Calculated properties

NaBa4Be2Zr2B6O18Cl3 (space group P42nm)
functional: DFT-PBEsol
volume: 14.5 Å³ per atom

K2NiF4-type barium orthostannate
functional: G0W0 with the Bethe-Salpeter equation (from r2SCAN)
lowest direct exciton energy (G0W0+BSE): 4.89 eV
calculated exciton binding energy included in the optical gap: 0.38 eV